1. chalcopyrite magnesium silicon nitride, biaxially strained by +2.4% in the (001) plane, cell otherwise fixed: LAK hole conductivity effective mass (directional harmonic mean) 1.543 m_0, total energy per atom referenced to zero strain 15.48 meV per atom, avg. in-plane stress (+ = tension) 9.353 GPa
2. Cs$_{2}$InH$_{5}$ [P4/mmm]: PBEsol hole conductivity effective mass (directional harmonic mean) 0.672 m_0
3. N [P63/mmc], +2% biaxial strain in the (0001) plane, other dimensions held: GLLB-SC (remark: doubtful) hole conductivity effective mass (directional harmonic mean) 3.196 m_0
4. cyclododecasulfur (elemental sulfur): rev-vdW-DF2 (remark: doubtful) hole conductivity effective mass (directional harmonic mean) 1.637 m_0
5. C3H3N7O3 [P-1], -0.8% biaxial strain in the (100) plane: r²SCAN+D3(BJ) hole conductivity effective mass (directional harmonic mean) 3.771 m_0, total energy per atom referenced to zero strain 0.136 meV per atom, avg. in-plane stress (+ = tension) -0.250 GPa
6. Pd$_{2}$SiS$_{6}$ [C2/m]: PBEsol hole conductivity effective mass (directional harmonic mean) 1.103 m_0
7. Y$_{3}$O$_{4}$Br [P4/mmm]: r²SCAN hole conductivity effective mass (directional harmonic mean) 1.156 m_0
8. Cs$_{2}$ScI$_{5}$ [P4/mmm], [001] axis strained uniaxially by +0.75%: HSE06 (remark: doubtful) hole conductivity effective mass (directional harmonic mean) 0.927 m_0